Computed values

Compound	Symmetry	Method	Electron Frohlich coupling	Electron polaron binding [meV]	Electron polaron mass [m_e]	Hole Frohlich coupling	Hole polaron binding [meV]	Mean longitudinal polar phonon [meV]
SrGaTaO5	C2/c	r2SCAN meta-GGA	2.78	197	1.5	5.40	401	68